[DFT-r2SCAN] Zn5HgS4Te2 (space group R3), +4.5% shear, axes [11-20] and [0001]: total energy per atom referenced to zero strain = 3.267 meV per atom, shearing stress (τ) = 0.989 GPa
[DFT-PBEsol] Al2PAs (space group P3m1), -2.4% (0001) biaxial strain: total energy per atom referenced to zero strain = 14.21 meV per atom, mean in-plane stress (negative in compression) = -4.461 GPa
[PET-MAD-S 1.6+D3(BJ) (machine-learned potential)] LiNbO2 (space group P63/mmc), +3% uniaxial strain along [11-20]: total energy per atom referenced to zero strain = 8.752 meV per atom, uniaxial stress (+ tensile, − compressive) = 9.768 GPa
[r2SCAN+D3(BJ)] 1T-SnSe2 (space group P-3m1), +1.5% [11-20] uniaxial strain: total energy per atom referenced to zero strain = 1.765 meV per atom, uniaxial stress (+ tensile, − compressive) = 1.411 GPa